GeSi (P-3m1, No. 164) | DFT-r2SCAN | Bader partial charge averaged over Ge sites -0.09 e | Bader partial charge averaged over Si sites 0.09 e
erbium manganese germanide ErMn2Ge2 (I4/mmm, No. 139) | DFT-r2SCAN | Bader partial charge averaged over Er sites 1.63 e | Bader partial charge averaged over Mn sites 0.39 e | Bader partial charge averaged over Ge sites -1.21 e
C4H8AgN3S (P2_1/m, No. 11) | r²SCAN+rVV10 | Bader partial charge averaged over Ag sites 0.49 e | Bader partial charge averaged over C sites 0.61 e | Bader partial charge averaged over N sites -1.36 e | Bader partial charge averaged over H sites 0.16 e | Bader partial charge averaged over S sites -0.15 e
rubidium thulium sulfide RbTmS2 (R-3m, No. 166) | r²SCAN+rVV10 | Bader partial charge averaged over Rb sites 0.80 e | Bader partial charge averaged over Tm sites 1.99 e | Bader partial charge averaged over S sites -1.39 e